Calculated properties

r2SCAN on r2SCAN+rVV10 geometries run on hydroxyl-covered α-Al2O3(0001) bearing 5.1 bridging and 5.1 terminal OH per nm², Cl atom (bonded to Al of the surface; accepting an H bond from O) of reacted SiH2Cl2 (split into ClH3OSi (with OH from the slab, with no bond to the surface) and Cl (on Al)), adsorbate coverage of 0.73 per nm² (remark: other products may be lower) finished: Bader charge of Cl (ground state) = -0.80 e, Bader charge of Cl (with the core hole, counting its charge) = 0.01 e, adsorbate's gain of Bader electrons with the core hole (which overstates the charge transfer) = 0.14
r2SCAN on r2SCAN+rVV10 geometries run on bare Mo(110), Cl atom (bonded to 3 Mo of the surface; one of 2 alike) of reacted AlMeCl2 (split into CH3Al (on Mo) and 2 × Cl (on Mo)), coverage 0.89 per nm² (remark: other products may be lower) finished: Bader charge of Cl (ground state) = -0.65 e, Bader charge of Cl (with the core hole, counting its charge) = -0.13 e, adsorbate's gain of Bader electrons with the core hole (which overstates the charge transfer) = 0.53
r2SCAN on r2SCAN+rVV10 geometries run on bare Rh(111) slab, Cl atom (bonded to W) of intact adsorbed WCl5, adsorbate coverage of 1.01 per nm² (remark: includes a rearrangement of the slab; may be in another magnetic state; at best metastable, as a reacted form is lower) finished: Bader charge of Cl (ground state) = -0.52 e
r2SCAN on r2SCAN+rVV10 geometries run on bare hexagonal La2O3(0001), Cl atom (bonded to 2 La of the surface; accepting an H bond from O) of reacted HCl (split into Cl (on La) and H (on O)), coverage 0.83 per nm² (remark: other products may be lower) finished: Bader charge of Cl (ground state) = -0.79 e
DFT (r2SCAN) run on hafnium nitride in #225, bound Cl–vacancy pair, with the vacancy on the N site,, Cl adjacent to 6 Hf and 12 N finished: Bader charge of Cl = -1.05 e, Bader volume of Cl = 16.2 Å³
r2SCAN on r2SCAN+rVV10 geometries run on Ge(100)-(2×1), with one H on each dimer atom, Cl atom (in Cl2MoO2; bonded to Mo; one of 2 alike) of reacted MoO2Cl2 (inserted into a surface Ge-Ge bond), coverage 0.78 per nm² (remark: other products may be lower; less sure, as electrons probably drifted into a level that the hole pulls down) finished: Bader charge of Cl (with the core hole, counting its charge) = 0.06 e, adsorbate's gain of Bader electrons with the core hole (which overstates the charge transfer) = 0.34
r2SCAN on r2SCAN+rVV10 geometries run on TiN(111), with a full layer of NH in the places of the next N, Cl atom (no bond to the surface; accepting 3 H bonds from N) of reacted HCl (split into Cl (with no bond to the surface) and H (on N)), coverage 1.08 per nm² (remark: an idealized termination; other products may be lower) finished: Bader charge of Cl (ground state) = -0.75 e, Bader charge of Cl (with the core hole, counting its charge) = 0.00 e, adsorbate's gain of Bader electrons with the core hole (which overstates the charge transfer) = 0.25
r2SCAN on r2SCAN+rVV10 geometries run on OH-terminated amorphous Ta2O5 (4.7 OH nm⁻²), Cl atom (in Cl3Si; bonded to Si; one of 3 alike) of reacted SiCl4 (split into Cl3Si (on O) and Cl (with no bond to the surface)), adsorbate coverage of 0.79 per nm² (remark: one small patch, and a learned potential made the glass; the surface is metastable, as it has a lower form; other products may be lower) finished: Bader charge of Cl (ground state) = -0.74 e, Bader charge of Cl (with the core hole, counting its charge) = 0.03 e, adsorbate's gain of Bader electrons with the core hole (which overstates the charge transfer) = 0.10, range of the initial-state Cl 2p3/2 shifts over the like atoms (highest less lowest) = 0.21 eV
r2SCAN on r2SCAN+rVV10 geometries run on clean (-111)-oriented monoclinic HfO2 surface, Cl atom (bonded to Si; one of 3 alike) of intact adsorbed Si2Cl6, adsorbate coverage of 0.76 per nm² (remark: at best metastable, as a reacted form is lower) finished: Bader charge of Cl (ground state) = -0.72 e, Bader charge of Cl (with the core hole, counting its charge) = 0.03 e, adsorbate's gain of Bader electrons with the core hole (which overstates the charge transfer) = 0.16, range of the initial-state Cl 2p3/2 shifts over the like atoms (highest less lowest) = 0.25 eV
r2SCAN on r2SCAN+rVV10 geometries run on clean Si-Co-Si trilayer-terminated CoSi2(111), Cl atom (bonded to Mo) of intact adsorbed MoCl5, adsorbate coverage of 0.91 per nm² (remark: at best metastable, as a reacted form is lower) finished: Bader charge of Cl (ground state) = -0.54 e, local spin moment of Cl (ground state) = 0.11 μB
r2SCAN on r2SCAN+rVV10 geometries run on bare Co(0001) slab, Cl atom (bonded to 3 Co of the surface) of the adsorbed product of the step BCl3 → BCl2* + Cl*, adsorbate coverage of 1.19 per nm² (remark: the product may have lower forms) finished: Bader charge of Cl (ground state) = -0.53 e, Bader charge of Cl (with the core hole, counting its charge) = -0.04 e, adsorbate's gain of Bader electrons with the core hole (which overstates the charge transfer) = 0.59
r2SCAN on r2SCAN+rVV10 geometries run on bare (001) surface of C54-TiSi2, Cl atom (bonded to Ti of the surface; one of 2 alike) of reacted SOCl2 (split into S (on Si and Ti), O (on Si and Ti) and 2 × Cl (on Ti)), adsorbate coverage of 0.64 per nm² (remark: the thin slab distorts; the surface is metastable, as it has a lower form; other products may be lower) finished: Bader charge of Cl (ground state) = -0.61 e, Bader charge of Cl (with the core hole, counting its charge) = -0.01 e, adsorbate's gain of Bader electrons with the core hole (which overstates the charge transfer) = 0.46